Computed values

[HISS] zircon (ZrSiO₄), V_O defect, overall spin moment 0 μB when the defect charge is +2, 1 μB when it is +1 (remark: one charge is never the lowest (negative U)): ΔQ in the one-dimensional configuration coordinate diagram (+2/+1) = 6.52 amu^½ Å, peak atomic displacement for the +2/+1 charge-state pair = 0.84 Å
[DFT-r2SCAN] a-InGaO (In:Ga = 1:5), 14 non-hydroxyl O atoms (those within 4 Å of the defect) at interstitial H (charge +1; as a hydroxyl; nearest metals Ga at 2.4 Å, Ga at 2.6 Å, Ga at 2.9 Å, Ga at 2.9 Å and In at 3.1 Å) (remark: not checked against measurements; a learned potential made the glass; includes a lasting rearrangement of the glass; without the cell's charged background, about 0.2 eV higher per unit of positive charge): mean initial-state chemical shift in O 1s binding energy with respect to the same sites in the defect-free host = 0.05 eV
[DFT-r2SCAN] zinc-blende ZnS, Asᵢ defect (remark: the spin is unsure; a lower state may be missing; the guest may have taken a host atom's site): unpaired electron number in the q = +3 state = 0.0
[harmonic transition-state theory on optB88-vdW//rev-vdW-DF2] bond cleavage in adsorbed MoOI yielding MoI* + O* on the Mo/Si termination of tetragonal MoSi₂(110) (remark: the same calculation in rev-vdW-DF2 missed its lab check on barriers; the saddle has no imaginary mode on a rigid slab): log10(k_f/s⁻¹) at 200 °C = 1.3, log10(k_f/s⁻¹) at 300 °C = 3.2, log10(k_f/s⁻¹) at 400 °C = 4.6, log10(k_rev/s⁻¹) at 300 °C, per site at unit coverages = 9.7
[DD-RSH-CAM] Mg1 Se4 Zn3 (space group No. 215), Ta_Mg defect, atomically ordered alloy: PL band width W(300 K) for electron capture by the +2 state = 0.31 eV
[DFT-PBEsol] Al1 Ni1 (space group No. 221), Mo randomly substituted for Ni, 11.8 defects per 100 lattice sites, i.e. 24% of the Ni sublattice: density ρ = 6.23 g cm⁻³, volume dilatation referred to a perfect lattice of as many sites (uncertain by no less than 0.5 percentage points) = 7.8 %
[RPBE//rev-vdW-DF2] SiHCl₃* → SiCl₃* + H* on Co/Si-terminated CoSi(100) with 1.3 iPr-amd per nm², 1.56 nm² cell, iPr-amd: N,N'-diisopropylacetamidinate (remark: the reactant is unbound in this method, so this means little): forward barrier E_a,fwd, referenced to the adsorbed reactant = 0.58 eV
[PBEsol on HSE06 geometries] As1 Ga1, Ag_Ga defect, charge -1, spin 1/2, about C1 symmetry, nucleus: As with 4 Ga at 2.45 to 2.47 Å, 3.95 Å from the atom with the most spin (remark: sensitive to the k-mesh; the isotropic part lacks core polarization; in a test radical the isotropic part was over 25% off the all-electron value): ⁷⁵As isotropic hyperfine coupling constant a_iso = 17.3 MHz, axial hyperfine interaction parameter b for ⁷⁵As (where A∥ = a + 2b) = 14.0 MHz
[HISS] near-interface V_Se in a-Al₂O₃/1L WSe₂, 1.6 Å from interface 1, on the WSe₂ monolayer side (remark: one site in one model; includes a wider rearrangement of the stack; the same calculation in HSE06 missed its lab check): thermodynamic charge transition level ε(0/-1) relative to the valence band maximum of monolayer WSe₂ = 1.16 eV
[HSE06-D3(BJ)//r2SCAN+rVV10] (110) face of GaP, otherwise bare, reaction CH3* → CH2* + H* (decomposition of an adsorbed fragment; the group's H moves to a surface P atom that is three or more bonds from its site, and its C atom bonds to a surface Ga atom that is two bonds from its site) at two bonded surface atoms (Ga-CH3 and P-H), simulation box cross-sectional area: 1.25 nm2 (remark: not checked against measurements): ΔE_rxn = 2.23 eV, reaction energy (to the product, at the best site found) = 1.32 eV
[PBEsol ΔSCF on r2SCAN+rVV10 geometries] Pt(111), with a quarter layer of O in fcc hollows (2×2), surface Pt atom (bonded to 9 Pt, and to C of the adsorbate; 1.0 Å below the adsorbate-free surface's top heavy atom) beside the adsorbed product of the step RuCp2 → C10H9Ru* + H* (RuCp2 dissociates at a C-H bond of a ring), coverage 0.94 per nm² (remark: its lab check passed, but had no case like this; the program warned about the relaxation's electronic state; the product may have lower forms): Pt 4f7/2 binding energy (referenced to the Fermi level, calibrated to one measured line) = 71.64 eV, Pt 4f7/2 relative binding energy (substrate line set to zero) = 0.58 eV
[DFT-HSE06] diamond-cubic Ge (space group Fd-3m), N on Ge's site next to a vacancy of Ge, in its lowest form at each charge: hydrostatic strain-induced shift in formation energy for charge state q = 0 at ΔV/V = -1.5% = -245 meV, hydrostatic strain-induced shift in formation energy for charge state q = 0 at ΔV/V = +1.5% = 217 meV, strain-induced change in formation energy of the defect in charge state 0, most favourable orientation, (001) biaxial strain of -2% = -638 meV, strain-induced change in formation energy of the defect in charge state 0, most favourable orientation, (001) biaxial strain of +2% = 256 meV, ΔE_form (-1% strain, uniaxial stress ∥ [110], q = 0, most stable orientation) = -267 meV, ΔE_form (+1% strain, uniaxial stress ∥ [110], q = 0, most stable orientation) = 0 meV